Computed values

Calculations on the gas-phase reaction NiI → Ni + I with PBE0-D3(BJ) (remark: spin-orbit coupling is treated only roughly) yield a Ni-I distance to the leaving ligand in the reactant of 2.349 Å, a total Wiberg-Mayer bond order to the leaving ligand of 0.84, a relaxed force constant of the bond that breaks of 177 N/m, a Bader charge on the leaving ligand in the reactant of -0.39 e and an electronic dissociation energy to unrelaxed fragments of 301 kJ/mol.